[r²SCAN] indium molybdenum nitride (In₂Mo₃N₆) [#193]: net magnetization = 0.0 μB/atom
[r²SCAN] LiSr3OsO6 [C2/c]: bulk modulus K = 101 GPa
[r2SCAN+U] copper manganese fluoride (CuMn₃F₈) [#1], (1̄11)-oriented surface: surface energy γ = 0.5 J/m^2
[r2SCAN+U+rVV10] MgCo₂Si₄O₁₀F₂ [#2] (remark: the magnetic order is undecided): net magnetization = 0.3 μB/atom
[r²SCAN] magnesium beryllium silicide (MgBeSi) [#216]: theoretical density = 2.27 g cm⁻³, formation energy with respect to competing phases = 157 meV atom⁻¹, energy of cohesion = 3.34 eV per atom, N(EF) = 0.10 per eV per atom
[PET-MAD, by classical dynamics at 300 K] MgTaN2 [Cmcm], temperature: 1600: linear CTE at 300 K (MD, universal potential) = 10.5 ×10⁻⁶ K⁻¹
[r²SCAN] manganese tin oxide (MnSnO₃) [#161]: modulus of elasticity in shear = 80 GPa, tensile modulus = 209 GPa
[r²SCAN] Ta-Os-Au compound Ta₂₄Os₅Au₃ [#204]: net magnetization = 0.0 μB/atom